DFT results

## amorphous InGaZnO4 surface model (OH coverage = 6.9 nm⁻²), band of the O-H stretch of hydrogen-bonded OH bonded to Ga and In (the lower in wavenumber of 2 such; one mode per cell) at the reacting site before the step O-H* + O-WF5* → (O)2WF4* + HF (earlier: WF6 binds at O-H and loses F as HF), 1.2 nm² surface cell
PBEsol results
remark: not checked against measurements; one small patch, and a learned potential made the glass
out-of-plane IR intensity per cell: 14 km/mol

## α-cristobalite SiO2(101) surface with 4.9 single silanol groups per nm², band of the O-H stretch of OH bonded to Zr (the 2nd highest in wavenumber of 3 such; one mode per cell) at the reacting site before the step Zr-O-H* + HfCl4 → Zr-O-HfCl3* + HCl (earlier: ZrCl4 binds at O-H and loses Cl as HCl, then H2O replaces the grafted group's Cl with OH, releasing HCl (three times)), 1.6 nm² surface cell
rev-vdW-DF2 results
remark: not checked against measurements
out-of-plane IR intensity per cell: 0.4 km/mol

## Ir(111) + 1/4 ML O (fcc hollows, 2×2), band of the antisymmetric deformation of CH3 bonded to Pt (6 modes per cell) at the reacting site after the step Pt(MeCp)Me3 → C9H15Pt* + H* (Pt(MeCp)Me3 dissociates at a C-H bond of the ring's methyl), 1.0 nm² surface cell
PBEsol results
remark: not checked against measurements; the product may have lower forms
out-of-plane IR intensity per cell: 8.8 km/mol

## bare Ru(0001), band of the scissor of CH2 bonded to three Ru (one mode per cell) at the reacting site after the step Me* → CH2* + H* (earlier: Me is adsorbed alone), 1.0 nm² cell
r2SCAN+rVV10 results
remark: not checked against measurements; the product may have lower forms
out-of-plane IR intensity per cell: 4.1 km/mol

## otherwise H-covered Si(001)-2×1, band of the antisymmetric deformation of CH3 bonded to Si (2 modes per cell) at the reacting site after the step SiH3CH3(g) → SiH3* + CH3* (at the two atoms of one dimer (bare Si and bare Si)), 2.4 nm² cell
r2SCAN+rVV10 results
remark: not checked against measurements; the product may have lower forms
out-of-plane IR intensity per cell: 0.5 km/mol

## hydroxylated monoclinic HfO2(-111), with 2.3 terminal OH and 2.3 bridging OH per nm², band of the antisymmetric deformation of CH3 bonded to In (4 modes per cell) at the reacting site after the step O-H* + InMe3 → O-InMe2* + CH4, 1.3 nm² cell
PBEsol results
remark: not checked against measurements; another conformer than in r2SCAN+rVV10; noisy force constants; the product may have lower forms; rough, from few k-points
IR intensity per cell summed over both in-plane directions: 2.7 km/mol

## OH-terminated α-Al2O3(0001) with 15.3 bridging OH nm⁻², band of the O-H stretch of OH bonded to two Al (the lower in wavenumber of 2 such; one mode per cell) at the reacting site before the step Ru(chd)(CO)3 → Ru(chd)(CO)2* + CO (chd = 1,3-cyclohexadiene), 1.4 nm² surface cell
rev-vdW-DF2 results
remark: not checked against measurements
out-of-plane IR intensity per cell: 6.3 km/mol

## 4H-SiC(0001) with each surface Si atom singly terminated by hydrogen, band of the symmetric C-H stretch of CH3 bonded to N (6 modes per cell) at the reacting site after the step Si-H* + Hf(NMe2)4 → Si-Hf(NMe2)3* + HNMe2, 1.0 nm² surface cell
r2SCAN+rVV10 results
remark: not checked against measurements; the product may have lower forms
out-of-plane IR intensity per cell: 42 km/mol

## uncovered AlN(10-10), band of the antisymmetric Al-N stretch of N bonded to three Al and Hf (the 2nd highest in wavenumber of 3 such; one mode per cell) at the reacting site after the step Hf(NMe2)4 → Hf(NMe2)3* + NMe2*, 0.9 nm² surface cell
PBEsol results
remark: not checked against measurements; the product may have lower forms
out-of-plane IR intensity per cell: 25 km/mol

## adsorbate-free Al(111), band of the Al-Cl stretch of Cl bonded to Al and Mo (mixed with the antisymmetric Mo-Cl stretch of Cl bonded to Al and Mo; Al-Mo stretch of Mo bonded to four Al and four Cl; 3 modes per cell) at the reacting site before the step MoCl4* → MoCl3* + Cl* (earlier: MoCl5 dissociates at its bond to Cl), 1.1 nm² surface cell
r2SCAN+rVV10 results
remark: not checked against measurements
out-of-plane IR intensity per cell: 11 km/mol

## clean β-Si3N4(0001) surface, band of the C-H stretch of CH3 bonded to N (the higher in wavenumber of 2 such; one mode per cell) at the reacting site after the step SiMe3(NMe2) → SiMe3* + NMe2*, 1.5 nm² surface cell
rev-vdW-DF2 results
remark: not checked against measurements; the product may have lower forms
out-of-plane IR intensity per cell: 0.0 km/mol

## clean p(2×2)-reconstructed Ge(100) surface with asymmetric dimers, band of the symmetric C-H stretch of CH3 bonded to C (4 modes per cell) at the reacting site after the step Hf(NEtMe)4 → Hf(NEtMe)3* + NEtMe*, 1.3 nm² surface cell
PBEsol results
remark: not checked against measurements; another conformer than in r2SCAN+rVV10; the product may have lower forms
out-of-plane IR intensity per cell: 14 km/mol

## bare rutile-type SnO2(110), band of the antisymmetric Sn-O stretch of O bonded to Mo and three Sn (the higher in wavenumber of 2 such; one mode per cell) at the reacting site after the step MoO2Cl2 → MoO2Cl* + Cl*, 1.3 nm² surface cell
PBEsol results
remark: not checked against measurements; the product may have lower forms; less sure, as it couples to atoms that were held
out-of-plane IR intensity per cell: 0.4 km/mol

## adsorbate-free Rh(111), band of the Si-H stretch of SiH bonded to three Rh (one mode per cell) at the reacting site before the step SiH3* → SiH2* + H* (earlier: SiH4 dissociates at its bond to H), 1.0 nm² surface cell
r2SCAN+rVV10 results
remark: not checked against measurements; two H had left the Si atom beforehand, which the equation doesn't show
out-of-plane IR intensity per cell: 38 km/mol

## bare Mo(110), band of the antisymmetric deformation of CH3 bonded to three Mo (mixed with the umbrella of CH3 bonded to three Mo; the lower in wavenumber of 2 such; one mode per cell) at the reacting site after the step AlMe2(OiPr) → AlMe(OiPr)* + Me*, 1.1 nm² cell
rev-vdW-DF2 results
remark: not checked against measurements; the product may have lower forms
out-of-plane IR intensity per cell: 2.9 km/mol

## hydroxylated hexagonal La2O3(0001), with 10.0 OH per nm², band of the O-H stretch of weakly hydrogen-bonded OH bonded to Hf and two La (one mode per cell) at the reacting site after the step O-H* + O-HfCl3* → (O)2HfCl2* + HCl (earlier: HfCl4 binds at O-H and loses Cl as HCl), 1.2 nm² cell
r2SCAN+rVV10 results
remark: not checked against measurements; one of several forms of this termination; the product may have lower forms
out-of-plane IR intensity per cell: 1.1 km/mol